Calculated properties

Al$_{2}$NP (space group #156) | GGA-PBEsol (remark: without LO-TO splitting) | highest zone-center phonon 642 cm⁻¹